TeBr3 (space group Cm) by HSE06+D3 (remark: doubtful) -> electron band mass 1.95 m0
RbN3 (space group R-3m) by evGW0@r2SCAN -> calculated smallest valence-to-conduction band gap at the same k-point 7.455 eV